| Crystal | Symmetry | Functional | Result |
|---|---|---|---|
| HfZrGe2As2 | P4mm | DFT-r2SCAN | volume 18.7 Å³ per atom |
| K2TaO3F | I4mm | DFT-r2SCAN | nearest neighbours (Ta–O) 1.83 Å; nearest neighbours (Ta–F) 2.23 Å; nearest neighbours (K–F) 2.62 Å |